DFT results

Calculations on CaTlSbCl6 (space group P312) with SevenNet-l3i5 (machine-learned potential) (remark: without LO-TO splitting) yield a highest optical phonon frequency at Γ of 231 1/cm.

With DFT (r2SCAN), we obtain for neutral N_i in Au4Ag7Sb (space group C2/m) (36-atom cell) a density of states within about 0.4 eV of the Fermi energy of 0.251 states/eV per atom.

Calculations on neutral v_Rh in CaRh4P3 (space group P4/mmm) (32-atom cell, from the pure elements) with SCAN (remark: doubtful: it includes the strain energy of another functional's geometry) yield a formation energy of 1.78 eV.

With hybrid DFT (HSE06), we obtain for neutral v_Pd in Pd2Se3 (space group R-3c) (30-atom cell, Se-rich) (remark: doubtful: it includes the strain energy of another functional's geometry) a formation energy of 0.74 eV.

Calculations on Hf_W (site 2 of 3) in Ta2NbW3C6 (space group Cm) (1 in 6) with DFT (LDA) (remark: doubtful: it includes the strain energy of another functional's geometry) yield a substitutional energy of 0.45 eV.

Calculations on a RbBS3(001) slab (space group P21/c) (8.4 Å film) with r²SCAN+D3(BJ) yield a surface energy σ of 0.40 J/m^2.

Calculations on neutral v_Cu (site 1 of 2) in SrCu3O4 (space group P4/mmm) (32-atom cell, from the pure elements) with DFT-PBEsol (remark: doubtful) yield a formation energy of 1.27 eV.

With r²SCAN+SOC, we obtain for a VW2Ge3Si3(110) slab (space group I4mm) (9.1 Å film) an electron work function of 4.28 eV.